First-principles data

Crystal & Case & Method & Remark & Minimum segregation energy over all sites, referenced to an interstitial site in bulk MoSi$_{2}$ (negative = attractive) [eV] \\
\hline
O_i at the tetragonal MoSi$_{2}$(110)/Ta-terminated WC-type TaN(0001) coincidence-lattice interface & one solute atom per 0.71 nm², matched at 4:9 surface cells, rotated by 0.1°, TaN strained by 2.8% and 2.5% & PBEsol & not checked against measurements; an idealized interface, with no sites tried inside the TaN & -4.06 \\
interstitial B at the (114)[1-10] symmetric tilt grain boundary in C11b MoSi2 & one solute atom per 0.81 nm² & PBEsol & not checked against measurements & -1.80 \\
interstitial F at the coincidence interface of tetragonal MoSi2(110) with Ti-terminated TiN(111) & one solute atom per 0.71 nm², matched at 4:9 surface cells, rotated by 0.1°, TiN strained by 0.9% and 0.6% & RPBE & not checked against measurements; an idealized interface, with no sites tried inside the TiN & -3.93 \\
interstitial N at the coincidence interface of tetragonal MoSi2(110) with Ru(0001) & one solute atom per 1.24 nm², matched at 7:19 surface cells, rotated by 4.2°, Ru strained by 1.6% and 1.3% & RPBE & not checked against measurements; an idealized interface, with no sites tried inside the Ru & -2.20 \\